Computed values

Pt2B (platinum boride) (P63/mmc); r2SCAN; theoretical density 17.36 g/cm³; signed distance to the hull of all other phases (positive above) 91 meV per atom; atomization energy per atom 6.04 eV atom⁻¹; DOS at the Fermi level 0.60 per eV per atom
Al1 S2 Te1 Y1 (P-3m1); HSE06+D3; formation energy -1.52 eV atom⁻¹
C1 N3 Sc8 (R-3m); r2SCAN; atomic volume 16.3 Å^3/atom
Mg3WN4 (magnesium tungsten nitride) (Pnma); r2SCAN; atomic volume 13.1 Å^3/atom
BaSr2La9Cu6N12 (Amm2), species: N2; r2SCAN; mean reaction energy for full N2 release 5.05 eV per molecule; total mass fraction releasable as N2 8.0 %
intermetallic ScRh3Ga2 (P-3m1); r2SCAN; theoretical density 9.50 g/cm³; signed distance to the hull of all other phases (positive above) 3 meV per atom; atomization energy per atom 5.28 eV atom⁻¹; DOS at the Fermi level 0.24 per eV per atom
Hg4Zr11N10 (R-3m); r2SCAN; theoretical density 9.15 g/cm³; signed distance to the hull of all other phases (positive above) 25 meV per atom; atomization energy per atom 6.06 eV atom⁻¹; DOS at the Fermi level 0.34 per eV per atom
Ag15 Au1 Be8 Ge8 O32 (I-4); HSE06; calculated band gap with SOC 1.49 eV; theoretical density 6.51 g/cm³; signed distance to the hull of all other phases (positive above) 46 meV per atom